Simulation summary

r²SCAN gives AcSBr (P4/nmm, No. 129) (-2.4% uniaxial strain parallel to [001]) a lattice constant a of 5.153 Å, a cell length c of 7.163 Å, a ρ_calc of 5.919 g cm⁻³, a ⟨d_NN⟩ of 3.087 Å, a shortest bond length from S to its first coordination sphere of 2.963 Å and a distance from sulfur to the furthest atom in its first coordination sphere of 2.963 Å.

Stillinger-Weber (force field) gives ordered Hg0.2Zn0.8Te (I-4m2, No. 119) (at 6 gigapascals) a wavenumber of the lowest-lying optical phonon at the Brillouin zone centre (negative if imaginary) of 44.09 cm-1.

EAM (force field) gives CuAg (P-6m2, No. 187) a wavenumber of the lowest-lying optical phonon at the Brillouin zone centre (negative if imaginary) of 91.75 cm-1.

GGA-PBEsol gives ordered Mo0.5W0.5Fe4 (Cmmm, No. 65) (remark: doubtful: it relaxed to a cell whose proportions differ from the given one's by over 8%) a volume of 11.9 A^3/atom.